According to r²SCAN, Pd4AgB (Immm) has an interband imaginary permittivity ε″ at 0.5 eV of 76, an interband imaginary permittivity ε″ at 0.75 eV of 75, an interband imaginary permittivity ε″ at 1 eV of 48, an interband imaginary permittivity ε″ at 1.25 eV of 34, an interband imaginary permittivity ε″ at 1.5 eV of 26 and an interband imaginary permittivity ε″ at 2 eV of 20.
At the r²SCAN+rVV10 level, Ba4As2Te (I41/amd) shows an electron effective mass m* of 0.34 mₑ.
According to r²SCAN, Ag3SF2 (Immm) has a B_0 of 76 GPa.
At the r²SCAN level, ScPd6Al5 (Cmmm) shows a partial DOS of Sc 3d states at E_F per eV and Sc atom of 0.56, a partial DOS of Pd 4d states at E_F per eV and Pd atom of 0.20 and a partial DOS of Al 3p states at E_F per eV and Al atom of 0.32.
According to r²SCAN+rVV10, Sm(NH2SO3)3·H2O (P-1) has an E_f of -1.29 eV per atom.
According to r²SCAN+U, Cu5Mn2(PO4)4(OH)2 (P-1) has a net spin moment of 0.00 μB per atom.
At the r²SCAN level, LaZrIr (P4/nmm) shows a ρλ product along the least favorable axis of 11.5 ×10⁻¹⁶ Ω m².
According to r²SCAN+rVV10, Rb3Pu3VS8 (R-3m) has an unsigned on-site spin magnetic moment (Pu, w/ SOC) of 4.31 μ_B, an unsigned on-site spin magnetic moment (V, w/ SOC) of 1.87 μ_B and a total spin magnetic moment with spin-orbit coupling of 15.56 μB per formula unit.
At the r²SCAN level, Y3TeO7 (Cmcm) shows a ρλ product along the least favorable axis of 364 ×10⁻¹⁶ Ω m².
At the r²SCAN+U level, SrZnCr(PO4)2 (P-1) shows a formation energy relative to the convex hull of 37 meV/atom and a density of 4.22 g/cm^3.
At the r²SCAN+U level, TlNiTcF6 (Imma) shows a mean atomic volume of 15.5 Å3/atom.
At the r²SCAN level, orcelite (Ni5As2) shows a partial DOS of Ni 3d states at E_F per eV and Ni atom of 0.48, a partial DOS of As 4s states at E_F per eV and As atom of 0.040 and a partial DOS of As 4p states at E_F per eV and As atom of 0.24.